DFT results

Within DFT (PBE), HfZrCl8 (Pma2) is found to have a formation energy of -1.8 eV/atom. HfMnRh2 (P4/mmm) was studied in DFT (r2SCAN), where its volume equals 16 Å³/atom. Lu2YHg3 (P-3m1) was studied in DFT (r2SCAN), where its net magnetic moment equals 0.0 μB/atom. PaXeF9 (P-1) was studied in r2SCAN+D4, where its volume equals 16 Å³/atom. RbCo2F6 (F-43m) was studied in hybrid DFT (HSE06), where its net magnetic moment equals 0.0 μB/atom. Within DFT (r2SCAN), ThCr2Si2-type BaPd2As2 is found to have a bulk modulus of 72 GPa. La2HgO2Cl4 (P-4m2) was studied in DFT (r2SCAN), where its net magnetic moment equals 0.0 μB/atom. Within DFT (r2SCAN), NaMn3O6 (Cmmm) is found to have a formation energy of -1.9 eV/atom. Hf4Pt5Sn6 (I-4) was studied in DFT (PBE), where its formation energy equals -0.8 eV/atom. ZrTa2B4 (Immm) was studied in DFT (PBE), where its density equals 10.83 g/cm³, its energy above competing phases equals 22 meV/atom, its cohesive energy equals 7.67 eV/atom and its states at Fermi level equals 0.15 per eV per atom. YPd2Ge (Pnma) was studied in DFT (PBE), where its formation energy equals -0.9 eV/atom. Within r2SCANh, CsAlTiS4 (I-4) is found to have a calculated band gap of 2.9 eV. Within DFT (PBE), molybdenum trisulphide (MoS3) (Im-3) is found to have a net magnetic moment of 0.0 μB/atom. Na4Cu2S3 (C2/m) was studied in DFT (r2SCAN), where its volume equals 24 Å³/atom. Within DFT (r2SCAN), Ir2FeGa (P4/mmm) is found to have a volume of 14 Å³/atom. Within r2SCAN+rVV10, BaAgSeF (P4/nmm) is found to have a formation energy of -2.3 eV/atom.